When SrSeO3 [P21/m] is calculated with HSE06, the calculated Eg is 5.2 eV.

We ran GW (G0W0 from r²SCAN) on chalcopyrite lithium aluminum telluride (start: r²SCAN) and found that its calculated Eg is 3.7 eV.

We ran r2SCAN on CsV3Pb4Bi [P6/mmm] and found that its calculated Eg is 0.0 eV.

As measured, Tl3AsS4 (Pnma) has a band gap of 1.8 eV. When cubic Tl3AsS4 [I-43m, no. 217] is calculated with HSE06, the calculated Eg is 2.0 eV.

When AgAlS2 (chalcopyrite, I-42d) is measured, the band gap is 3.13 eV. When AgAlS2 [Pmn21] is calculated with HSE06, the calculated Eg is 1.4 eV.

We ran PBE on cubic Ir3Al3Si4 (iridium aluminum silicide) [Im-3m, no. 229] and found that its calculated Eg is 0.0 eV.

When hexagonal CaHg2F6 (calcium mercury fluoride) [P-62m, no. 189] (start: r²SCAN) is calculated with GW (G0W0 from r²SCAN), the calculated Eg is 4.3 eV.

We ran r²SCAN+rVV10 on monoclinic RaNi2Sb2 (radium nickel antimonide) [C2/m, no. 12] and found that its calculated Eg is 0.0 eV.